First-principles data

Within GGA-PBEsol, Ti3NbW2C6 (C2/m) is found to have a volume of 10 Å³/atom.
The (111) surface of tetragonal SiS2 (I-42d) was studied in r²SCAN, where its surface energy equals 0.7 J/m2.
cubic LiAg2Ge (Fm-3m) was studied in r²SCAN, where its bulk modulus equals 76 GPa.
Within r2SCAN+rVV10, hexagonal CH (P6_3/mmc) is found to have a net moment of 0.0 μB/atom.